Relaxed structures from a DFT study of these cases:
- the reaction Hf* + Cl* + Hacnac(g) → Hf(acnac)* + HCl(g) (acnac = 4-iminopent-2-en-2-olate) at a top Hf atom (originally bonded to 4 O and 3 Cl) on chlorinated monoclinic HfO2(-111), with 9.2 Cl per nm²
- the reaction Hf(acnac)* + 3 Cl* → Hf vacancy + HfCl3(acnac)(g) (acnac = 4-iminopent-2-en-2-olate) at a top Hf atom (originally bonded to 4 O and 3 Cl) on chlorinated monoclinic HfO2(-111), with 9.2 Cl per nm²
- the reaction Hf* + 4 Cl* → Hf vacancy + HfCl4(g) at a top Hf atom (originally bonded to 4 O and 3 Cl) on chlorinated monoclinic HfO2(-111), with 9.2 Cl per nm²
- the reaction Hf* + 4 Cl* + Hacnac(g) → Hf vacancy + HfCl3(acnac)(g) + HCl(g) (acnac = 4-iminopent-2-en-2-olate) at a top Hf atom (originally bonded to 4 O and 3 Cl) on chlorinated monoclinic HfO2(-111), with 9.2 Cl per nm²
- a top Hf atom (originally bonded to 4 O and 3 Cl) carrying 1 acnac (the surface has 1 Cl fewer; acnac = 4-iminopent-2-en-2-olate) on chlorinated monoclinic HfO2(-111), with 9.2 Cl per nm²

They can include metastable forms and reference structures, such as a clean host or a free molecule. Learned potentials proposed many of the starting structures, and made any amorphous part.

A slab (C5Cl23H8Hf36NO61), relaxed in r2SCAN+rVV10 with the first 42 atoms held:
134
Lattice="11.8704 0 0 -4.9449 11.0328 0 0 0 30" pbc="T T F"
Cl 4.511 2.11 6
Cl -1.092 5.788 6.001
Cl 5.171 9.465 6
Cl -0.351 2.509 6.469
Cl 5.913 6.187 6.468
Cl 0.31 9.863 6.469
Cl 7.944 3.608 6.684
Cl 2.34 7.286 6.684
Cl -3.265 10.963 6.684
Cl 7.888 0.628 6.99
Cl 2.283 4.305 6.99
Cl -3.322 7.982 6.99
O 10.39 0.469 8.192
Hf 9.594 2.335 8.177
O 4.785 4.146 8.191
Hf 3.989 6.012 8.177
O -0.821 7.824 8.192
Hf -1.616 9.69 8.177
Hf 3.752 2.41 8.281
Hf -1.853 6.087 8.281
Hf 4.413 9.765 8.281
O 4.139 0.48 8.472
O -1.466 4.158 8.473
O 4.799 7.835 8.473
Hf 6.124 0.074 8.667
Hf 0.519 3.752 8.666
Hf 6.784 7.429 8.666
O 1.78 2.051 8.759
O 8.045 5.729 8.76
O 2.44 9.406 8.759
Hf 0.452 0.42 8.874
Hf 6.717 4.098 8.874
Hf 1.112 7.775 8.874
O 5.896 2.092 9.122
O 0.29 5.77 9.121
O 6.556 9.447 9.121
O -0.585 2.196 9.509
O 5.681 5.873 9.509
O 0.076 9.551 9.509
O 8.383 2.891 9.671
O 2.777 6.569 9.671
O -2.828 10.246 9.671
O 3.762 2.918 10.354
O -1.873 6.58 10.415
O 4.447 10.287 10.387
O 6.617 0.185 10.73
O 0.991 3.86 10.726
O 7.288 7.543 10.762
O 0.235 0.28 10.995
O 6.494 3.983 10.962
O 0.884 7.644 10.996
Hf 5.468 2.005 11.231
Hf -0.181 5.699 11.258
Hf 6.103 9.383 11.283
O 4.852 7.763 11.413
O 4.211 0.406 11.505
O -1.41 4.087 11.544
Hf -0.275 2.297 11.642
Hf 5.97 5.97 11.563
Hf 8.51 3.466 11.725
Hf 2.914 7.194 11.718
Hf 0.399 9.647 11.651
Hf -2.676 10.819 11.687
O 4.054 5.377 11.835
O -1.556 9.036 11.811
Hf 8.385 0.1 11.945
O 9.676 1.691 11.855
Hf 2.788 3.769 11.908
Hf -2.803 7.438 12.016
O 1.777 1.825 12.285
O 2.471 9.209 12.264
O 7.227 1.966 12.439
O 7.952 5.493 12.38
O 1.575 5.566 12.473
O -3.962 9.273 12.561
O 4.513 2.9 12.778
O -1.078 6.569 12.905
O 5.167 10.19 12.897
O 0.49 9.981 13.648
O -0.187 2.704 13.681
O 3.037 7.236 13.763
O -2.313 10.956 13.805
O 8.854 3.518 13.897
O 8.03 0.086 14.019
O 2.541 3.721 14.034
Cl 5.78 6.714 13.994
O -3.225 7.332 14.168
Hf 1.532 1.666 14.414
Hf 7.841 5.342 14.514
Hf 1.935 5.685 14.543
Hf 2.256 9.022 14.473
O 0.246 0.088 14.585
O 6.458 3.845 14.636
O 5.631 1.373 14.705
Hf 7.591 1.979 14.729
Hf 4.543 3.124 14.738
Hf -3.445 9.367 14.678
Hf -1.052 6.906 14.929
Hf 5.09 10.686 14.859
O 0.125 5.056 15.043
O 0.933 7.454 15.032
O -1.479 8.9 14.991
Hf -0.638 10.869 15.133
Hf -1.277 3.49 15.225
O 9.634 1.582 15.393
O 3.321 1.694 15.447
O -2.259 5.289 15.418
O 3.861 9.3 15.54
Cl 6.55 8.924 16.247
Cl 3.716 5.117 16.283
Cl 0.644 2.492 16.611
Cl 1.074 9.984 16.684
Cl 7.209 5.803 16.943
Cl -2.564 10.506 16.94
Cl 7.134 2.211 17.106
Cl -1.191 7.194 17.564
Cl 9.96 3.718 17.886
Hf 9.023 5.81 18.857
H -3.187 8.595 18.97
N 8.145 7.77 19.223
H 5.554 9.649 19.153
H 7.247 10.173 19.234
H 5.062 4.066 19.53
C 6.922 8.076 19.603
C 6.503 9.51 19.673
O 7.396 5.266 19.84
C 5.953 7.101 19.957
C 6.201 5.755 20.051
H 4.954 7.449 20.178
C 5.158 4.75 20.378
H 4.195 5.21 20.584
Cl -1.45 5.722 20.731
H 6.34 9.793 20.716
H 5.477 4.149 21.233

A molecule (C5Cl3H8HfNO), relaxed in r2SCAN+rVV10:
19
C5Cl3H8HfNO
Hf -0.3 2.218 1.039
Cl 1.471 2.734 2.474
Cl -2.108 2.537 2.555
Cl -0.852 3.855 -0.533
O 0.934 1.257 -0.274
C 1.117 0.115 -0.841
C 2.275 0.031 -1.774
C 0.283 -0.959 -0.593
C -0.81 -0.883 0.286
C -1.627 -2.118 0.517
N -1.136 0.219 0.944
H 2.374 -0.956 -2.219
H 3.19 0.284 -1.234
H 2.156 0.779 -2.561
H 0.476 -1.895 -1.094
H -1.271 -2.617 1.422
H -2.678 -1.869 0.668
H -1.538 -2.82 -0.308
H -1.955 0.087 1.528
